{"formula": "Si(001)-(2×1)-Cl surface with the in-plane lattice strained +1.5% from its unstrained value", "case": "reaction H2(g) + Cl* → H* + HCl(g) (exchange with a surface group; the two bonds swap partners) at a surface Si atom, 2.44 nm² surface cell", "xc": "ωB97M-V//r²SCAN+rVV10 with a CCSD(T) cluster correction", "remark": "not checked against measurements", "activation barrier (from the adsorbed state) [eV]": 2.10, "transition-state energy (relative to the separated reactants) [eV]": 2.06, "reverse barrier (from the adsorbed products) [eV]": 1.48}
{"formula": "low-cristobalite SiO₂(101) carrying 4.9 single silanol (≡Si–OH) sites per nm²", "case": "etch step (*O)2SiF2 + HCOOH(g) → (*O)SiF2(OCHO) + *OH (HCOOH breaking the Si-O back bond; once the site has reacted with 1 HF), 1.63 nm² surface cell", "xc": "HSE06-D3(BJ)//r²SCAN+rVV10 with a CCSD(T) cluster correction", "remark": "r2SCAN+rVV10 missed its lab check on barriers; a higher saddle may lie on the way", "activation barrier (from the adsorbed state) [eV]": 0.88, "transition-state energy (relative to the separated reactants) [eV]": 0.24, "reverse barrier [eV]": 0.10, "overall barrier (largest rise from any state to a later one) [eV]": 1.01}
{"formula": "Si₀.₅Ge₀.₅(100)-(2×1):H (one H per dimer atom)", "case": "etch step (*Ge)(*Si)SiF2 + HF(g) → (*Ge)SiF3 + *SiH (HF breaking the Si-Si back bond; once the site has reacted with 1 HF), at the Si that starts bonded to F at 1.60, F at 1.61, Si at 2.35 and Ge at 2.39 Å, whose 2.35 Å bond breaks, 1.22 nm² cell", "xc": "r²SCAN+rVV10", "remark": "this method missed its lab check on barriers; one random arrangement of the alloy", "activation barrier (from the adsorbed state) [eV]": 1.46, "transition-state energy (relative to the separated reactants) [eV]": 1.16, "reverse barrier [eV]": 2.47}
{"formula": "a-Si₃N₄ with 4.3 NH₂/nm² and 4.3 NH/nm²", "case": "reaction N-H* + HfCl4 → N-HfCl3* + HCl, 1.16 nm² supercell", "xc": "r²SCAN+rVV10", "remark": "this method missed its lab check on barriers; its edge-sharing tetrahedra may be unusually reactive; one patch of a glass that a learned potential made; the slab has a lower form", "activation barrier (from the adsorbed state) [eV]": 0.79, "transition-state energy (relative to the separated reactants) [eV]": -1.29}